Calculated properties

PBEsol ΔSCF on r2SCAN+rVV10 geometries run on hydroxylated wurtzite ZnO(0001), with 5.6 bridging OH per nm², surface Zn atom (bonded to 3 O, and to Cl of the adsorbate; 1.5 Å below the adsorbate-free surface's top heavy atom) beside intact adsorbed SiH2Cl2, coverage 0.92 per nm² (remark: its lab check passed, but had no case like this; the slab has an unscreened polarization field; the slab's own field lowers the top's lines by roughly 0.2 eV against the substrate's; at best metastable, as a reacted form is lower; a bond of the surface opens) finished: ΔE_B(Zn 2p3/2) relative to the substrate line = 0.38 eV